First-principles data

* C diffusion along the Rh(111)/N-terminated TiN(111) coincidence interface, domain-matched at 16:13 surface unit cells, 13.9° twist, TiN carrying strains of -0.4% and -0.4%: PBEsol (remark: the same calculation in r2SCAN missed its lab check; an idealized interface) energy of the substitutional C above the most stable state of C there 0.24 eV, energy of the interstitial C above the most stable state of C there 0.00 eV
* aqueous cleavage of the Si-O bond of Si((CH2)3NH2)(OH)2-OSiH3 (a cluster model of a low-k film or a silane's monolayer) by HF with H3O⁺, 3 extra explicit H2O, [preassociated etchant] = 1 M, associative mechanism: LC-ωPBE-D3(BJ)/SMD//B3LYP-D4 (remark: this method missed its lab check; in ωB97M-V/SMD it lies below a neighboring minimum, so is no barrier from that side) Gibbs energy of the second transition state relative to the separated reactants (H transfer, 25 °C) -14.9 kJ/mol
* t-phase HfO2 (P42/nmc) with 6.25% Eu (cation-site basis) and 1.56% compensating O vacancies (O-site basis), fully relaxed, single Hf30Eu2O63 SQS: r²SCAN+rVV10 (remark: not checked against measurements; the tetragonal cell is distorted, and is tetragonal only on average) shortest edge of the pseudocubic cell 5.089 Å, middle edge of the pseudocubic cell 5.095 Å, longest edge of the pseudocubic cell 5.153 Å
* fluorinated monoclinic ZrO2(-111) surface at a F coverage of 18.0 nm⁻², reaction Zr* + 4 F* + THF(g) → Zr vacancy + ZrF4(THF)(g) at a top Zr atom (originally bonded to already come out onto the surface, 6.4 Å from its site, and has 6 F), rebuilt surface, 1.33 nm² simulation cell: r²SCAN+rVV10 (remark: not checked against measurements; the surface has many rebuilt forms, and lower ones may exist; the surface is metastable, as it has a lower form) overall reaction energy per atom removed 1.48 eV
* La-for-Hf substitution at a (011)-plane 90° domain wall with head-to-tail polarization in the Pca2_1 phase of HfO2, (a,c,b) twin with b and c interchanged, q = -1, defect site (0.5, 0.5, 0) in the nonpolar reference cell, 1 defect per 74 Å² of DW, DW migration with each O staying inside its cation tetrahedron: r²SCAN on r²SCAN+rVV10 geometries (remark: not checked against measurements; the periodic cell distorts the wall's potential step; the wall slides freely from some places; uncorrected for its images' field, which can attract the wall) highest overall climb for the wall to pass the defect (easier direction) 0.455 eV, highest overall climb for the wall to pass the defect (harder direction) 0.526 eV
* the reaction HCl* + O* → OH* + Cl* on Si-terminated TaSi2(10-12): rev-vdW-DF2 (remark: this method missed its lab check; the surface itself rearranges) activation barrier from the separately adsorbed reactants 0.19 eV
* BCl3(ads) → BCl2(ads) + Cl(ads) on the W(110) surface: optB88-vdW//rev-vdW-DF2 (remark: the same calculation in rev-vdW-DF2 missed its lab check) activation barrier from the adsorbed reactant 0.11 eV, energy of the transition state relative to the gas-phase reactant -1.89 eV
* lanthanum and tantalum co-doped tetragonal-phase Hf0.5Zr0.5O2 (P42/nmc), at 6.25% and 6.25% of cation sites, respectively, fully relaxed, single Hf14Zr14La2Ta2O64 SQS: r²SCAN+rVV10 (remark: not checked against measurements) mean optical permittivity 4.94
* (21-32) twin plane in WC-type WC: PBEsol (remark: not checked against measurements) work of separation 5.42 J/m²
* Si–O bond cleavage in Si(OH)3-OSiH3 (a cluster model of SiO2) by HF in aqueous solution, 1 M etchant, 4 more waters treated explicitly, associative channel: r²SCAN-D4/SMD//B3LYP-D4 (remark: this method missed its lab check) Gibbs energy barrier at 25 °C (largest rise from the reactants or any minimum reached first) 48.5 kJ/mol, log10 of the Eyring rate per bond in s⁻¹ (25 °C, 1 mol/L of etchant) 4.3
* single Hf adatom on a free-standing pristine 1T-PtS2 monolayer: rev-vdW-DF2 on r²SCAN+rVV10 geometries (remark: not checked against measurements; a trap on the path costs more to leave) barrier to pass through the sheet from where it lands 0.37 eV
* CHC(C)O adsorbed on Mo(111): optB88-vdW//rev-vdW-DF2 (remark: the same calculation in rev-vdW-DF2 missed its lab check) formation energy (against CH4(g), H2O(g) and H2(g)) 2.32 eV